Formula; Space group; Functional; Energy of mixing from HfTiN2Cl2 and HfTiN2Br2 in the P21/m structure [meV/atom]
ordered Hf0.5Ti0.5NBr0.25Cl0.75; Pm, monoclinic; PBE+D3(BJ); 6.164